Computed values

PBEsol on HSE06 geometries run on monoclinic ZrO2 (space group P21/c), Pt_Zr, charge +1, spin 1/2, about C1 symmetry, nucleus: Zr with 7 O at 2.03 to 2.38 Å, 2.38 Å from the atom with the most spin (remark: hardly checked against measurements for such a metal; the isotropic part lacks core polarization) finished: axial ⁹¹Zr hyperfine coupling b (A∥ = a + 2b) = 0.20 MHz